First-principles data

| formula | system | theory | remark | density of atomic contacts across the interface between film-side O and electrode-side W [per nm²] | shortest O(film)–W(electrode) distance [Å] | average O(film)–W(electrode) bond length [Å] | density of atomic contacts across the interface between film-side Zr and electrode-side W [per nm²] | shortest Zr(film)–W(electrode) distance [Å] | average Zr(film)–W(electrode) bond length [Å] |
|---|---|---|---|---|---|---|---|---|---|
| a shorted capacitor of polar (Pca21) Hf0.5Zr0.5O2 (001) between W(110) electrodes | 8 cation planes thick, ordered alloy, bcc W strained to fit the film, abrupt single-domain model, polarization counted from cubic fluorite, with Ta in place of all the outermost cations and 1/2 O added for each outermost cation at its top interface, polarized away from the top interface, at the interface that the polarization points toward | r²SCAN+rVV10 | not checked against measurements | 8.8 | 2.02 | 2.09 | 15.1 | 2.83 | 3.27 |